{"formula": "wurtzite-derived Mg2PN3", "case": "Li substitutional on Mg (Li_{Mg})", "xc": "the study of a defect (r²SCAN, against HSE06's band edges, with one trapped carrier's self-interaction removed)", "dopant E_form (mid-gap Fermi level) [eV]": -0.10}
{"formula": "zinc-blende beryllium telluride", "case": "Li substitutional on Be (Li_{Be})", "xc": "the study of a defect (r²SCAN, against HSE06's band edges)", "dopant E_form (mid-gap Fermi level) [eV]": 0.10}